Calculated properties

Calculations on K2TaNbO6 (Cm, No. 8) with r²SCAN+D3(BJ)-ATM (remark: doubtful) yield a hole mass (harmonic mean over directions) of 1.548 m_e.

With r²SCAN, we obtain for In4GaAlAs6 (Cm, No. 8) (under biaxial strain of +1.6% in the (001) plane) a longest distance from In to its first shell of neighbours of 2.659 Å and a strain normal to the (001) plane of -0.936 %.

With GGA-PBEsol, we obtain for Fe7AlN2 (P4/mmm, No. 123) a density of 7.362 g/cm³, a mean distance to the nearest neighbour of 1.995 Å, a lattice constant a of 3.687 Å, a lattice constant c of 7.399 Å and a mean distance from the Al site to its 12 nearest neighbours of 2.592 Å.

Calculations on Hf2TaC2N (Imm2, No. 44) with PET-MAD-S 1.6 (machine-learned potential) yield a volume of 11.8 Å³ per atom.

With r²SCAN, we obtain for Cu2ZnGeS4 (Ama2, No. 40) (under biaxial strain of -1% in the (001) plane) an onset of strong absorption (10 per μm) of 1.739 eV, a reflectance at 589 nm of 27.30 %, a refractive index at 589 nm of 3.024, an extinction coefficient at 589 nm of 0.668, a refractive index at 193 nm of 2.706 and an extinction coefficient at 193 nm of 1.597. Experimentally, unstrained Cu2ZnGeS4 (phase not stated) has a refractive index of 2.65 (at 886 nm, at photon energy 1.4 eV).

With optB88-vdW, we obtain for UPtGa5 (P4/mmm, No. 123) (remark: not the ground state; doubtful) a net moment of 0.12 μB per atom.

Calculations on CsTaAs2O8 (C2/m) (-1% biaxial strain in the (010) plane) with GGA-PBEsol yield a volume of 17.7 Å³ per atom.

With rMGGAC, we obtain for SrAg2S2 (I4/mmm) a hole mass (harmonic mean over directions) of 0.668 m_e.

Calculations on C5H4N2O3Se2 (P-1, No. 2) (at a pressure of 1.5 GPa) with revPBE0 yield a calculated band gap of 3.66 eV.

Calculations on Nb4Ir3Pt (P2/m, No. 10) (at a pressure of 5 GPa) with r²SCAN yield a calculated band gap of 0.00 eV.

Calculations on WMo2S3Se3 (Cm, No. 8) with rev-vdW-DF2 (remark: doubtful: it includes the strain energy of another functional's geometry) yield an energy of formation of -0.83 eV per atom.

With PBEsol+D3(BJ)+SOC, we obtain for CaInSn (P63/mmc, No. 194) (at a pressure of 1.5 GPa) a density of states within about 0.2 eV of the Fermi level of 0.351 states/eV per atom.

With r²SCAN, we obtain for Al4CO4 (Cmc21, No. 36) (+2% (001) biaxial strain, out-of-plane dimension fixed) a calculated smallest direct gap of 4.233 eV.

With SevenNet-l3i5 (machine-learned potential), we obtain for ScIn2Te4 (Imma, No. 74) (remark: without LO-TO splitting) a top optical phonon of 195 cm⁻¹.

With r²SCAN0, we obtain for CsBr3 (R-3m, No. 166) a calculated band gap of 4.31 eV.

With GGA-PBEsol, we obtain for PtAuF6 (R-3, No. 148) (at a pressure of 4 GPa) a volume of 12.8 Å³ per atom.

With GGA-PBEsol, we obtain for Sr2SnGeP4 (I-4, No. 82) (remark: doubtful) a static permittivity of 21.5.

Calculations on V7Ir (Im-3m, No. 229) with GGA-PBEsol (remark: without LO-TO splitting) yield a top optical phonon of 311 cm⁻¹.

Calculations on Sb4N6Se (Pnnm, No. 58) with HSE yield a calculated band gap of 1.18 eV.

Calculations on Si3CGe2 (Imm2, No. 44) (at a pressure of 6 GPa) with r²SCAN yield a volume of 16.1 Å³ per atom.

Calculations on NaCaIrH6 (P4/nmm) (+1.6% biaxial strain in the (001) plane) with DD-RSH-CAM yield a calculated smallest direct gap of 6.219 eV.

With r²SCAN, we obtain for Cs2SeS2 (Cmc21, No. 36) (uniaxial [001] strain of -3%) a hole mass (harmonic mean over directions) of 3.125 m_e, an energy relative to the unstrained cell of 2.031 meV/atom and a uniaxial stress, positive in tension of -0.572 GPa.

With r²SCAN, we obtain for Hf2Co6C (Fm-3m, No. 225) (without spin polarization) (remark: doubtful: it includes the strain energy of another functional's geometry) an energy relative to the ferromagnetic start of 45.48 meV per Co atom.

Calculations on BTe (P-3m1, No. 164) (at the lattice parameters of BSe) with HSE06+D3(BJ) yield a calculated band gap of 0.31 eV.

With PET-OMat-S (machine-learned potential), we obtain for Fe3Rh5 (P4/mmm, No. 123) a shear modulus (Hill average) of 137.7 GPa, a Young's modulus (Hill average) of 259.7 GPa, an elastic constant C11 of 266.4 GPa, an elastic constant C12 of -76.95 GPa, an elastic constant C13 of 29.13 GPa and an elastic constant C33 of 208.6 GPa.

With r²SCAN+D3(BJ), we obtain for SeTe (C2/m) a volume of 30.1 Å³ per atom.

Calculations on lapieite (CuNiSbS3) (under biaxial strain of +0.5% in the (001) plane) with r²SCAN yield a longest distance from Cu to its first shell of neighbours of 2.283 Å and a strain normal to the (001) plane of -0.409 %.

With HSE, we obtain for RuRhCo2Al4 (I4/mmm, No. 139) a density of states within about 0.2 eV of the Fermi level of 0.158 states/eV per atom, a shear modulus (Hill average) of 142.2 GPa, a Young's modulus (Hill average) of 348.3 GPa, an elastic constant C11 of 397.2 GPa, an elastic constant C12 of 114.8 GPa and an elastic constant C13 of 117.6 GPa.

Calculations on Sr4PBiS (I4mm, No. 107) (at a pressure of 1 GPa) with DFT-LDA yield a calculated smallest direct gap of 0.437 eV.

Calculations on Pb5CdSe3Te3 (P3m1) with HSE yield a lattice constant a of 4.431 Å, a lattice constant c of 21.67 Å, a density of 7.968 g/cm³, a mean distance to the nearest neighbour of 3.096 Å, a shortest distance from Pb to its first shell of neighbours of 3.080 Å and a longest distance from Pb to its first shell of neighbours of 3.251 Å.

Calculations on CuMnO2 (P-1, No. 2) (under biaxial strain of -2% in the (001) plane) with r²SCAN yield a net moment of 0.00 μB per atom.

Calculations on Sc2Al3BN6 (R3, No. 146) (under biaxial strain of +2% in the (0001) plane) with GGA-PBEsol yield a volume of 10.8 Å³ per atom.